{"formula": "lutetium scandium tantalum oxide (LuScTa₂O₈)", "sg": "P2", "xc": "r2SCAN", "remark": "doubtful", "directionally averaged hole effective mass (harmonic mean) [mₑ]": 2.175}
{"formula": "RbCdP", "sg": "P-6m2", "xc": "PBEsol+D3(BJ)", "directionally averaged hole effective mass (harmonic mean) [mₑ]": 0.196}
{"formula": "yttrium copper hafnium sulfide (YCuHfS₄)", "sg": "Imma", "xc": "r2SCAN", "remark": "doubtful: the gap is so narrow that the bands may be inverted", "directionally averaged hole effective mass (harmonic mean) [mₑ]": 0.374}
{"formula": "calcium cadmium zinc selenide (CaCdZn₂Se₄)", "sg": "Pmm2", "xc": "TASK", "directionally averaged hole effective mass (harmonic mean) [mₑ]": 0.871}
{"formula": "lead mercury sulfide (Pb₄HgS₅)", "sg": "R3̄m", "xc": "PBEsol", "directionally averaged hole effective mass (harmonic mean) [mₑ]": 0.334}
{"formula": "Ga₃Ir₃Ti₂HfMg₃", "sg": "Imm2", "xc": "revTPSS", "remark": "doubtful", "directionally averaged hole effective mass (harmonic mean) [mₑ]": 0.647}
{"formula": "Rb₃KBr₃ClF₄", "sg": "Amm2", "xc": "PBEsol", "remark": "doubtful", "directionally averaged hole effective mass (harmonic mean) [mₑ]": 2.410}
{"formula": "lithium zinc indium oxide (LiZn₂InO₄)", "sg": "I4̄2m", "xc": "AM05", "directionally averaged hole effective mass (harmonic mean) [mₑ]": 0.657}
{"formula": "intermetallic MgTiIrIn", "sg": "F4̄3m", "xc": "r2SCAN", "directionally averaged hole effective mass (harmonic mean) [mₑ]": 0.677, "VRH shear modulus G [GPa]": 45.42, "isotropic Young's modulus in the Voigt–Reuss–Hill (VRH) scheme [GPa]": 123.6, "elastic modulus C11 [GPa]": 173.1, "elastic modulus C12 [GPa]": 135.0}
{"formula": "Al₂SeSBr₂", "sg": "P1̄", "xc": "r2SCAN+D3(BJ)-ATM", "remark": "doubtful", "directionally averaged hole effective mass (harmonic mean) [mₑ]": 1.171}
{"formula": "ZnAl4Sb4S", "sg": "R3m", "xc": "TASK", "directionally averaged hole effective mass (harmonic mean) [mₑ]": 0.272}
{"formula": "NaCuS", "sg": "P-6m2", "xc": "r2SCAN", "directionally averaged hole effective mass (harmonic mean) [mₑ]": 0.437}
{"formula": "lithium magnesium zinc arsenide (Li₄Mg₃ZnAs₄)", "sg": "P4̄3m", "xc": "SCAN", "directionally averaged hole effective mass (harmonic mean) [mₑ]": 0.278, "energy relative to the composition-weighted average of LiMgAs and LiZnAs in their F4̄3m forms [meV atom⁻¹]": 12.40}
{"formula": "PtZrS₃Se", "sg": "Cm", "xc": "TM", "remark": "doubtful", "directionally averaged hole effective mass (harmonic mean) [mₑ]": 0.494}
{"formula": "CsNa2SbS4", "sg": "I-42m", "xc": "r2SCAN+SOC", "directionally averaged hole effective mass (harmonic mean) [mₑ]": 2.354}
{"formula": "BiCa₂SbO₆", "sg": "R3̄", "xc": "r2SCAN", "remark": "doubtful", "directionally averaged hole effective mass (harmonic mean) [mₑ]": 1.733}